Task: estimate the optB88-vdW on rev-vdW-DF2 geometries result for an ordered monolayer of the carboxylic acid C19H38O2 (R-COOH → RCOO* + ½ H2, R = octadecyl) on bare Ag(111) (4.63 molecules per nm², 1 per cell) (remark: this kind of calculation missed its lab check; such changes were mostly too negative; noisy by about 0.05 eV).
Answer: Φ_coated − Φ_uncoated -0.45 eV

Task: estimate the r2SCAN ΔSCF result for Cd in an interstitial position (Cd_i) in Si-I (charge +2, atom: Cd with 10 Si at 2.53 to 2.82 Å, part of the defect) (remark: such values missed their lab check, which had only other elements; one k-point can split like atoms by about 0.3 eV).
Answer: initial-state Cd 3d binding-energy shift with respect to the Cd_Si defect with charge -2 3.08 eV

Q: What does RPBE give for the Σ3 (552)/(112)[1-10] asymmetric tilt grain boundary in CsCl-type IrAl (remark: not checked against measurements)?
A: The separation work is 2.81 J/m2.

Q: What does PBE0-D3(BJ)//ωB97X-D3(BJ) give for the gas-phase dissociative electron attachment e⁻ + AlCl2(dmae) → AlCl2 + dmae⁻ (dmae: 2-dimethylaminoethoxo) (remark: not checked against measurements)?
A: The thermochemical onset at 0 K is 4.23 eV.

Q: What does optB88-vdW//rev-vdW-DF2 give for the bond scission of adsorbed SiH3CH3 that gives CH3* and SiH3* on the Si-terminated (10-12) surface of NbSi2 (remark: the same calculation in rev-vdW-DF2 missed its lab check)?
A: The activation energy (Ea) relative to the adsorbed reactant state is 1.29 eV and the TS energy vs. gas-phase reactant is 0.59 eV.

Q: What does r2SCAN+rVV10 give for polar orthorhombic (Pca21) ZrO2 with Ge on 9.38% of the cation sites (stress-free, one quasi-random Zr29Ge3O64 cell, uniform polarization reversal with oxygen crossing the cation planes, through Pbcm) (remark: not checked against measurements; the polar phase is strongly distorted)?
A: The energy barrier for polarization reversal is 163.1 meV per formula unit, the ΔE(reversed − initial), same dopant site occupancy is -0.9 meV per formula unit and the spontaneous polarization Ps (half the switched charge along c) is 84.0 μC cm⁻².

Task: estimate the r2SCAN result for the 19 O atoms (those within 4 Å of the defect) at an O vacancy holding one H (charge -1; as H on metal; the missing O was bonded to 2 In, 1 Ga and 1 Zn; nearest metals In at 1.6 Å, In at 2.0 Å, Zn at 2.2 Å, Ga at 3.3 Å and Ga at 3.4 Å) in amorphous InGaZnO4 (remark: not checked against measurements; a learned potential made the glass; metals trap two of the electrons, and in HSE06 such forms are almost never as stable as charge +1; without the cell's charged background, about 0.2 eV higher per unit of positive charge).
Answer: mean O 1s ΔBE (initial state, same atoms, defective minus defect-free) 0.01 eV

Task: estimate the r2SCAN+rVV10 result for HfO2 in the orthorhombic Pbcn structure with 9.38% Ce substitution on the cation sublattice (stress-free, one quasi-random Hf29Ce3O64 cell).
Answer: shortest lattice parameter of the pseudocubic cell 4.968 Å, pseudocubic lattice parameter bpc, with apc ≤ bpc ≤ cpc 5.221 Å and maximum pseudocubic lattice parameter 5.683 Å

Task: estimate the ωB97X-D3(BJ) result for gaseous MoH(CO)5⁻ (singlet, anion of: pentacarbonylhydridomolybdenum).
Answer: largest ∠C–Mo–H 180 deg

Q: What does r2SCAN+rVV10 give for H in an interstitial position (H_i) in monoclinic As2Te3?
A: The nearest-neighbor H-Te distance (charge state +1) is 1.70 Å and the nearest-neighbor H-As distance (charge state -1) is 1.56 Å.

Task: estimate the ωB97M-V//r2SCAN+rVV10 result for the reaction O-H* + GeCl4 → O-GeCl3* + HCl on a-Al2O3 (7.2 OH/nm²) (1.11 nm² cell) (remark: r2SCAN+rVV10 missed its lab check on barriers; includes a surface proton's move; one patch of a glass that a learned potential made; the slab has a lower form).
Answer: activation energy from the adsorbed state 0.33 eV

Q: What does B2GP-PLYP-D3(BJ)//ωB97X-D3(BJ) give for gaseous GaO2 (name: gallium dioxide)?
A: The EA (adiabatic) is 4.11 eV.